Calculated properties

With HSE06, we obtain for monoclinic KCuSbBr6 (#5) a computed least direct gap of 1.48 eV and a computed band gap with spin-orbit coupling of 1.34 eV.

Calculations on hexagonal LuAlCO (#186) with r²SCAN yield a computed least direct gap of 2.69 eV.

With r²SCAN, we obtain for monoclinic LiLaP4O12 (lithium lanthanum polyphosphate) (#15) a computed least direct gap of 6.21 eV.

With HSE06, we obtain for monoclinic Ge2V2O7 (#15) a computed least direct gap of 3.47 eV.